Calculated properties

Bi4 Te3 [P-3m1, No. 164] / r²SCAN+rVV10 / energy of formation -0.17 eV/atom
La1 Sn1 [Pnma, No. 62] / PBE / energy of formation -0.80 eV/atom
Ca1 La3 Mn4 O12 [Pm, No. 6] / r2SCAN / energy of formation -2.93 eV/atom
AgCoCrF7 [Cc] / r²SCAN+rVV10 / energy of formation -2.37 eV/atom
O4 Tl1 V1 Zn1 [Cc, No. 9] / r2SCAN / energy of formation -2.00 eV/atom
LuBiO3 [Pnma] / r²SCAN+rVV10 / energy of formation -2.60 eV/atom
F4 Li1 Ni1 [P1, No. 1] / r²SCAN+U / energy of formation -2.31 eV/atom
Al1 C2 Na1 O6 [R3, No. 146] / r2SCAN / energy of formation -2.06 eV/atom
CsLaNb2O7 [P4/mmm] / r²SCANh / energy of formation -3.12 eV/atom
S8 Ta1 [P1, No. 1] / r²SCAN+rVV10 / energy of formation -0.36 eV/atom
Ba2 Fe1 O4 [P2_1/c, No. 14] / r2SCAN / energy of formation -2.44 eV/atom
RbZr3I6 [P-1] / r²SCAN+D3 / energy of formation -1.09 eV/atom
B1 Cl2 F5 S1 [Cm, No. 8] / r²SCAN+D4 / energy of formation -1.94 eV/atom
O6 Ru1 Sr2 Tc1 [Cmcm, No. 63] / r2SCAN / energy of formation -2.23 eV/atom
B1 Re3 Si2 Ti3 [P3, No. 143] / r2SCAN / energy of formation -0.71 eV/atom
C2 Mn1 Tb1 [Amm2, No. 38] / r2SCAN / energy of formation -0.37 eV/atom